First-principles data

With r2SCAN+U fit to orders, mean field, we obtain for MnO3Pr (Pnma) a mean-field Curie temperature from energy mapping of 623 K. With r2SCAN+U fit to orders, mean field, we obtain for KNiO4Ru (P-1) (transition: Curie) a mean-field Curie temperature from energy mapping of 376 K. With r2SCAN+U fit to orders, we obtain for CrF6KNi (F-43m) (transition: Curie) a mean-field Curie temperature from energy mapping of 141 K, a Weiss temperature θ from a fit to spin-configuration energies of 130 K, a spin-wave bandwidth (total-energy mapping method) of 62 meV and a spin stiffness D (fit to magnetic orderings) of 68 meV Å². Calculations on Ac2MnNiO6 (R-3) (transition: Curie) with r2SCAN+U fit to orders, mean field yield a mean-field Curie temperature from energy mapping of 496 K. With r2SCAN+U fit to orders, mean field, we obtain for Cl6CoCrCs (F-43m) (transition: Curie) a mean-field Curie temperature from energy mapping of 226 K. Calculations on AlCrSe3 (P-3m1) with r2SCAN+rVV10 fit to orders, mean field yield a mean-field Curie temperature from energy mapping of 534 K. With r2SCAN+U fit to orders, we obtain for FeKO3 (Fd-3m) (transition: Curie) a mean-field Curie temperature from energy mapping of 211 K, a Weiss temperature θ from a fit to spin-configuration energies of 211 K, a spin-wave bandwidth (total-energy mapping method) of 52 meV and a spin stiffness D (fit to magnetic orderings) of 82 meV Å². With r2SCAN+U fit to orders, mean field, we obtain for F6FeMo (R-3) (transition: Curie) a mean-field Curie temperature from energy mapping of 337 K. Calculations on CsF4Mn (P4/mbm) with r2SCAN+U fit to orders, mean field yield a mean-field Curie temperature from energy mapping of 205 K. With r2SCAN+U fit to orders, mean field, we obtain for F6TiV (R-3) (transition: Curie) a mean-field Curie temperature from energy mapping of 89 K. With r2SCAN+U fit to orders, we obtain for F12Fe3Li4 (P1) (transition: Curie) a mean-field Curie temperature from energy mapping of 164 K. Calculations on CrThSe3 (Pnma) with r2SCAN fit to orders, mean field yield a mean-field Curie temperature from energy mapping of 131 K. With r2SCAN+rVV10 fit to orders, mean field, we obtain for MnBr2 (manganese bromide) (P-3m1) (transition: Curie) a mean-field Curie temperature from energy mapping of 167 K. Calculations on CrNiO5P (C2/c) (transition: Curie) with r2SCAN+U fit to orders, mean field yield a mean-field Curie temperature from energy mapping of 73 K. With r2SCAN fit to orders, mean field, we obtain for Cr3PbSe6Tl (C2) a mean-field Curie temperature from energy mapping of 299 K. With r2SCAN+U fit to orders, mean field, we obtain for CoFeF6 (P-1) (transition: Curie) a mean-field Curie temperature from energy mapping of 567 K. With r2SCAN+U fit to orders, mean field, we obtain for CoO3V (Cmcm) (transition: Curie) a mean-field Curie temperature from energy mapping of 94 K. With r2SCAN+U fit to orders, mean field, we obtain for Ac4Mn3NiO12 (R-3) a mean-field Curie temperature from energy mapping of 865 K. With r2SCAN+U fit to orders, mean field, we obtain for B2CrFeO6 (R-3) (transition: Curie) a mean-field Curie temperature from energy mapping of 230 K.